{"compound": "amorphous In-Zn oxide (In:Zn = 2:1)", "system": "In atom (bonded to 6 O; 3.76 Å from the defect) at interstitial H (charge +1; as a hydroxyl; nearest metals In at 2.6 Å, Zn at 2.6 Å, In at 2.7 Å, In at 2.7 Å and In at 3.0 Å)", "method": "r2SCAN meta-GGA", "remark": "such values missed their lab check, which had only other elements; a learned potential made the glass; includes a lasting rearrangement of the glass", "¹¹⁵In quadrupolar coupling constant C_Q [MHz]": -198, "asymmetry ηQ of the quadrupole coupling tensor": 0.82}
{"compound": "non-crystalline In-Ga oxide of metal composition In:Ga = 1:1", "system": "In atom (bonded to 6 O and 1 H; to 6 O without the defect; 2.02 Å from the defect) at an O vacancy with one H 3.2 Å away (charge -1; as H on metal; the missing O was bonded to 1 In and 2 Ga; the metals nearest to the vacant site are In at 1.7 Å, Ga at 1.7 Å, Ga at 2.2 Å, Ga at 2.6 Å and Ga at 3.5 Å)", "method": "HSE06 on r²SCAN geometries", "remark": "such values missed their lab check, which had only other elements; a learned potential made the glass; metals trap two of the electrons, and in HSE06 such forms are almost never as stable as charge +1; includes a lasting rearrangement of the glass", "¹¹⁵In quadrupolar coupling constant C_Q [MHz]": -97}
{"compound": "amorphous In-Zn oxide (In:Zn = 1:2)", "system": "In atom (bonded to 5 O; 2.88 Å from the defect) at interstitial H (charge -1; as a hydroxyl; nearest metals Zn at 2.5 Å, Zn at 2.5 Å, In at 2.7 Å, In at 2.9 Å and Zn at 3.0 Å)", "method": "r2SCAN meta-GGA", "remark": "such values missed their lab check, which had only other elements; a learned potential made the glass; it may ionize in a larger cell; metals trap two of the electrons, and in HSE06 such forms are almost never as stable as charge +1; includes a lasting rearrangement of the glass", "¹¹⁵In quadrupolar coupling constant C_Q [MHz]": 111, "asymmetry ηQ of the quadrupole coupling tensor": 0.63}
{"compound": "a-InGaZnO (In:Ga:Zn = 3:2:1)", "system": "In atom (neighbours O at 2.08, 2.10, 2.26, 2.30 and 2.61 Å; H at 1.83 Å; nearest metal In at 3.44 Å; 1.83 Å from the defect) at interstitial H (charge -1; as H on metal; nearest metals In at 1.8 Å, In at 1.9 Å, Zn at 3.0 Å, In at 3.2 Å and Ga at 3.2 Å)", "method": "r2SCAN meta-GGA", "remark": "such values missed their lab check, which had only other elements; a learned potential made the glass; usually not the lowest form at this charge; includes a lasting rearrangement of the glass", "¹¹⁵In quadrupolar coupling constant C_Q [MHz]": 199, "asymmetry ηQ of the quadrupole coupling tensor": 0.44}
{"compound": "a-InGaZnO (In:Ga:Zn = 10:1:1)", "system": "In atom (bonded to 6 O at 2.11 to 2.25 Å) (the lower in coupling of 2 such), pristine, quenched model 5", "method": "r²SCAN with semicore states", "remark": "such values missed their lab check, which had only other elements; a learned potential made the glass", "¹¹⁵In quadrupolar coupling constant C_Q [MHz]": 131}
{"compound": "non-crystalline In₂O₃", "system": "In atom (bonded to 5 O at 2.04 to 2.22 Å), pristine, quenched model 7", "method": "LAK on r²SCAN geometries", "remark": "such values missed their lab check, which had only other elements; a learned potential made the glass", "¹¹⁵In quadrupolar coupling constant C_Q [MHz]": -166}
{"compound": "non-crystalline In-Ga oxide of metal composition In:Ga = 3:1", "system": "In atom (bonded to 5 O and 1 H; to 5 O without the defect; 2.26 Å from the defect) at an O vacancy holding one H (charge +1; as H on metal; the missing O was bonded to 4 In; nearest metals In at 2.2 Å, In at 2.3 Å, In at 2.3 Å, In at 2.4 Å and In at 3.6 Å)", "method": "HSE06 on r²SCAN geometries", "remark": "such values missed their lab check, which had only other elements; a learned potential made the glass", "¹¹⁵In quadrupolar coupling constant C_Q [MHz]": -343}
{"compound": "a-InGaZnO (In:Ga:Zn = 2:3:1)", "system": "In atom (bonded to 6 O at 2.09 to 2.32 Å), pristine, quenched model 3", "method": "r²SCAN with semicore states", "remark": "such values missed their lab check, which had only other elements; a learned potential made the glass", "¹¹⁵In quadrupolar coupling constant C_Q [MHz]": 201}
{"compound": "non-crystalline In-Zn oxide of metal composition In:Zn = 1:1", "system": "In atom (neighbours O at 2.13, 2.15, 2.21, 2.22 and 2.28 Å; H at 1.93 Å; nearest metal Zn at 3.13 Å; 1.92 Å from the defect) at an O vacancy holding one H (charge +1; as H on metal; the missing O was bonded to 3 In; nearest metals In at 1.9 Å, In at 2.3 Å, In at 2.6 Å, Zn at 3.3 Å and Zn at 3.3 Å)", "method": "HSE06 on r²SCAN geometries", "remark": "such values missed their lab check, which had only other elements; a learned potential made the glass; includes a lasting rearrangement of the glass", "¹¹⁵In quadrupolar coupling constant C_Q [MHz]": 156, "asymmetry ηQ of the quadrupole coupling tensor": 0.36}
{"compound": "amorphous In-Ga oxide (In:Ga = 2:1)", "system": "In atom (bonded to 5 O and 1 H; to 5 O without the defect; 2.09 Å from the defect) at interstitial H (charge -1; as H on metal; nearest metals Ga at 1.6 Å, In at 2.1 Å, Ga at 3.0 Å, Ga at 3.1 Å and Ga at 3.4 Å)", "method": "r2SCAN meta-GGA", "remark": "such values missed their lab check, which had only other elements; a learned potential made the glass; usually not the lowest form at this charge", "¹¹⁵In quadrupolar coupling constant C_Q [MHz]": -224, "asymmetry ηQ of the quadrupole coupling tensor": 0.86}
{"compound": "a-InGaZnO (In:Ga:Zn = 3:1:1)", "system": "In atom (bonded to 6 O; 3.97 Å from the defect) at an O vacancy (charge 0; the missing O was bonded to 4 In; nearest metals In at 1.9 Å, In at 2.3 Å, In at 2.6 Å, In at 2.6 Å and In at 2.8 Å)", "method": "LAK on r²SCAN geometries", "remark": "such values missed their lab check, which had only other elements; a learned potential made the glass; it may ionize in a larger cell", "¹¹⁵In quadrupolar coupling constant C_Q [MHz]": -176}
{"compound": "amorphous In-Ga-Zn oxide (In:Ga:Zn = 3:1:2)", "system": "In atom (bonded to 6 O; 3.96 Å from the defect) at interstitial H (charge -1; as H on metal; nearest metals Zn at 1.7 Å, In at 1.9 Å, In at 2.2 Å, In at 2.8 Å and In at 3.2 Å)", "method": "r2SCAN meta-GGA", "remark": "such values missed their lab check, which had only other elements; a learned potential made the glass; usually not the lowest form at this charge; the sign means little, as η is near 1", "¹¹⁵In quadrupolar coupling constant C_Q [MHz]": 131, "asymmetry ηQ of the quadrupole coupling tensor": 0.92}